DFT results

Compound & Symmetry & Functional & Modulus of rigidity [GPa] & Young's modulus [GPa] \\
\hline
Fe$_5$CoGe$_6$ & No. 10 & DFT (r2SCAN) & 73 & 183 \\